* Nb₃WSi₈ [Immm]: MACE-MPA-0 (machine-learned potential) atomic volume 14.3 Å³/atom
* ScInN₂ [R3̄m], +2.4% uniaxial strain along [1-100], other dimensions held: PBE computed electronic band gap 1.73 eV